Simulation summary

Crystal & System & Method & Remark & Result \\
\hline
gas-phase reaction SiH3CH2CHCH2 → CH2CHCH2 + SiH3 & - & ωB97M-V//PBE0-D3(BJ) & - & reaction enthalpy at 298 K 304.7 kJ/mol \\
gas-phase reaction AlH2(CH3CH(CH3)O) → AlH2(CH3) + CH3CHO & - & optB88-vdW//PBE0-D3(BJ) & not checked against measurements & reaction enthalpy at 298 K 169.5 kJ/mol \\
gas-phase reaction Si(CH3)3(N(C(CH3)(NCH(CH3)2))(CH(CH3)2)) → Si(CH3)3(N(C(CH3)(N))(CH(CH3)2)) + CH3CHCH3 & - & r2SCAN-D4//PBE0-D3(BJ) & not checked against measurements & reaction enthalpy at 298 K 278.2 kJ/mol \\
the gas-phase reaction SiHMe3 + HF → SiMe3F + H2 & - & ωB97M-V//PBE0-D3(BJ) & - & reaction enthalpy at 298 K -142.0 kJ/mol; Gibbs energy of reaction at 298 K and 1 bar -135 kJ/mol; Gibbs energy of reaction at 500 K and 1 bar -131 kJ/mol; Gibbs energy of reaction at 700 K and 1 bar -128 kJ/mol \\
gas-phase reaction Rh(cod)Cp → RhCp + cod & cod: 1,5-cyclooctadiene & CCSD(T)//PBE0-D3(BJ) & not checked against measurements & reaction enthalpy at 298 K 387.7 kJ/mol \\
oxidative addition reaction [Ir(acac)] + CH$_{3}$OH → [IrH(CH$_{3}$O)(acac)] in the gas phase & acac: acetylacetonate & r2SCAN-D4//ωB97X-D3(BJ) & the same calculation in ωB97M-V missed its lab check on transition metals' reaction enthalpies & reaction enthalpy at 298 K -204.7 kJ/mol \\
gas-phase reaction Al(CH3CH(CH2)CH3)3 → Al(CH3CH(CH2)CH3)2(CH3CHCH2) + CH3 & - & optB88-vdW//PBE0-D3(BJ) & not checked against measurements & reaction enthalpy at 298 K 297.3 kJ/mol \\
gas-phase reaction Al(Me-amd)(CH3)2 → Al(Me-amd) + C2H6 & Me-amd: N,N'-dimethylacetamidinate & ωB97M(2)//PBE0-D3(BJ) & not checked against measurements & reaction enthalpy at 298 K 178.1 kJ/mol \\
the gas-phase reaction BH2(OEt) → BH + EtOH & - & CCSD(T)//PBE0-D3(BJ) & not checked against measurements & reaction enthalpy at 298 K 482.1 kJ/mol \\
the gas-phase reaction MoH2(EtCp)2 → MoH2(EtCp) + EtCp & - & optB88-vdW//PBE0-D3(BJ) & not checked against measurements; a ground state's spin is unsure & reaction enthalpy at 298 K 488.6 kJ/mol \\
gas-phase reaction AlH2Cl → AlH2 + Cl & - & rev-vdW-DF2//PBE0-D3(BJ) & not checked against measurements & reaction enthalpy at 298 K 486.1 kJ/mol \\
gas-phase abstraction Ni(tmeda)Cl2 + CH3 → Ni(CH3N(CH3)CH2CHN(CH3)CH3)Cl2 + CH4 & tmeda: tetramethylethylenediamine & PBE0-D3(BJ)//ωB97X-D3(BJ) & the same calculation in ωB97M-V missed its lab check on transition metals' reaction enthalpies; spin-contaminated & reaction enthalpy at 298 K -77.6 kJ/mol \\
the gas-phase reaction GeEtCl3 → GeHCl3 + C2H4 & - & ωB97M-V//PBE0-D3(BJ) & not checked against measurements & reaction enthalpy at 298 K 143.1 kJ/mol; Gibbs energy of reaction at 298 K and 1 bar 100 kJ/mol; Gibbs energy of reaction at 500 K and 1 bar 69 kJ/mol; Gibbs energy of reaction at 700 K and 1 bar 38 kJ/mol \\
gas-phase reaction SbH2Et → SbH + C2H6 & - & CCSD(T)//PBE0-D3(BJ) & not checked against measurements & reaction enthalpy at 298 K 62.2 kJ/mol \\
gas-phase reaction Al(EtCp)(CH3)2 → AlH(CH3)2 + cyclo[C(CHCH3)CHCHCHCH] & - & ωB97M(2)//PBE0-D3(BJ) & the same calculation in ωB97M-V missed its lab check & reaction enthalpy at 298 K 178.4 kJ/mol \\
gas-phase reaction Al(N(CH3)2)2(CH3) → AlH(N(CH3)2)(CH3) + CH3NCH2 & - & r2SCAN+rVV10//PBE0-D3(BJ) & the same calculation in ωB97M-V missed its lab check & reaction enthalpy at 298 K 173.4 kJ/mol \\